Simulation summary

Q: What does PBEsol give for Ga$_{6}$Ir$_{4}$Y(001) surface [I$\bar{4}$2m] (4.6 Å film)?
A: The specific surface energy is 1.77 J/m².

Task: estimate the r²SCAN result for Mn$_{2}$Te$_{3}$(10$\bar{1}$1) surface [P6$_{3}$/mcm] (6.1 Å film) (remark: doubtful: it includes the strain energy of another functional's geometry).
Answer: specific surface energy 0.28 J/m²

Task: estimate the r²SCAN+rVV10 result for GaBiO$_{3}$(010) surface [Pmc2$_{1}$] (17.6 Å film).
Answer: specific surface energy 1.37 J/m²

Task: estimate the HISS result for the (11-20) surface of KIrF6 [R-3m] (3.8 Å film) (remark: doubtful: it includes the strain energy of another functional's geometry).
Answer: specific surface energy 0.07 J/m²

Task: estimate the HSE06 result for TlSrO$_{2}$Br(010) surface [P2$_{1}$/m] (8.7 Å film).
Answer: specific surface energy 0.35 J/m²

Task: estimate the PET-MAD-S 1.6 (machine-learned potential) result for SnAu$_{2}$Sr$_{3}$(101) surface [P4/mmm] (14.4 Å film).
Answer: specific surface energy 0.83 J/m²

Q: What does HISS give for FeMn$_{4}$Ta$_{5}$(110) surface [P4/mmm] (4.3 Å film) (remark: doubtful: it includes the strain energy of another functional's geometry)?
A: The specific surface energy is 2.51 J/m².

Task: estimate the MS-PBEl result for the (0001) surface of Co2Se3 [R-3c] (5.2 Å film) (remark: doubtful: it includes the strain energy of another functional's geometry).
Answer: specific surface energy 0.66 J/m²

Task: estimate the PBEsol result for SnCuAg(100) surface [I4/mmm] (8.2 Å film).
Answer: specific surface energy 0.96 J/m²

Q: What does SevenNet-0 (machine-learned potential) give for Al$_{3}$NiMn$_{2}$(110) surface [P4/mmm] (3.9 Å film)?
A: The specific surface energy is 1.76 J/m².

Task: estimate the r²SCAN+D3(BJ) result for Al$_{3}$Ga$_{2}$Mg$_{2}$(100) surface [C2/m] (4.7 Å film) (remark: doubtful: it includes the strain energy of another functional's geometry).
Answer: specific surface energy 1.01 J/m²

Q: What does LDA give for Fe$_{4}$Mn$_{3}$(100) surface [C2/m] (8.0 Å film) (remark: doubtful: it includes the strain energy of another functional's geometry)?
A: The specific surface energy is 3.95 J/m².

Task: estimate the r²SCAN+SOC result for Mo$_{2}$Ta$_{2}$C$_{3}$(001) surface [C2/m] (5.2 Å film).
Answer: specific surface energy 2.31 J/m²

Task: estimate the HISS result for the (100) surface of MgLaSn [P4/nmm] (9.2 Å film) (remark: doubtful: it includes the strain energy of another functional's geometry).
Answer: specific surface energy 1.00 J/m²

Task: estimate the LDA result for VTi$_{4}$N$_{4}$(001) surface [I4/m] (8.4 Å film) (remark: doubtful: it includes the strain energy of another functional's geometry).
Answer: specific surface energy 1.92 J/m²

Task: estimate the PET-OMAD-S (machine-learned potential) result for Ag$_{2}$RuSc$_{3}$(110) surface [P4/mmm] (4.6 Å film).
Answer: specific surface energy 1.33 J/m²

Q: What does vdW-DF-cx give for ScY$_{4}$S$_{4}$(101) surface [I4/m] (9.1 Å film) (remark: doubtful: it includes the strain energy of another functional's geometry)?
A: The specific surface energy is 1.33 J/m².

Task: estimate the BEEF-vdW result for InBi$_{2}$SbTe$_{6}$(010) surface [Imm2] (6.3 Å film) (remark: doubtful: it includes the strain energy of another functional's geometry).
Answer: specific surface energy 0.17 J/m²

Task: estimate the r²SCAN+D3(BJ) result for the (11-20) surface of MgZn2O3 [P-3m1] (9.0 Å film).
Answer: specific surface energy 2.24 J/m²

Q: What does r²SCAN give for Y$_{6}$Mg$_{2}$C(001) surface [C2/m] (11.4 Å film) (remark: doubtful: it includes the strain energy of another functional's geometry)?
A: The specific surface energy is 1.07 J/m².

Q: What does PBEsol+D3(BJ) give for BeNaP(100) surface [P4/nmm] (13.1 Å film)?
A: The specific surface energy is 1.02 J/m².

Task: estimate the SevenNet-l3i5 (machine-learned potential) result for the (100) surface of Cs2OsCl5Br [I4mm] (3.6 Å film).
Answer: specific surface energy 0.08 J/m²

Task: estimate the AM05 result for Zn$_{2}$Hg$_{2}$CdTe$_{5}$(100) surface [C2] (5.0 Å film) (remark: doubtful: it includes the strain energy of another functional's geometry).
Answer: specific surface energy 0.31 J/m²

Q: What does SCAN give for the (100) surface of MgCdS2 [Pna21] (7.1 Å film) (remark: doubtful: it includes the strain energy of another functional's geometry)?
A: The specific surface energy is 0.52 J/m².